Compound, Case, Functional, Remark, ¹⁷O quadrupole coupling C_Q (eQV_zz/h) [MHz]
amorphous InGaZnO4 quenched at 270 K/ps, "O atom (bonded to 2 In and 1 Zn at 1.88 to 2.10 Å), defect-free, quenched sample 8", r2SCAN with semicore states, such values missed their lab check; a learned potential made the glass, 4.34